free-standing HfO<sub>2</sub> slab (parent phase: polar orthorhombic Pca21, orientation: (010), cation layers: 2), polarization along c, fluorine substituted for oxygen 2:1 on both surfaces, 2 O replaced per surface per 26 Å² cell by r²SCAN+rVV10 (remark: not checked against measurements; the film left that phase as it relaxed, and what it became depends on the search) → average nearest-neighbour bond length in cation plane 1 counted inwards from the surface (mean of upper and lower faces) 2.081 Å
free-standing Hf<sub>0.5</sub>Zr<sub>0.5</sub>O<sub>2</sub> slab (parent phase: polar orthorhombic Pca21, orientation: (110), cation layers: 3), c-axis polarization, alternating hafnium and zirconium planes, uncovered surfaces by r²SCAN+rVV10 (remark: not checked against measurements; it may have no barrier to the lower form; only metastable) → average bond distance in metal layer 1 counting from the face with the higher vacuum energy 2.040 Å, average bond distance in metal layer 2 counting from the face with the higher vacuum energy 2.142 Å, average bond distance in metal layer 3 counting from the face with the higher vacuum energy 2.071 Å
a free-standing (100) film of 6 cation layers cut from non-polar orthorhombic (Pbcn) ZrO2, indexed on a 5.0 × 5.6 × 5.2 Å cell, with 1 H2O taken up on each face per 29 Å² cell by r²SCAN+rVV10 (remark: not checked against measurements; the Pbcn crystal isn't quite a minimum) → average nearest-neighbour bond length in cation plane 1 counted inwards from the surface (mean of upper and lower faces) 2.101 Å, average nearest-neighbour bond length in cation plane 2 counted inwards from the surface (mean of upper and lower faces) 2.132 Å, average nearest-neighbour bond length in cation plane 3 counted inwards from the surface (mean of upper and lower faces) 2.121 Å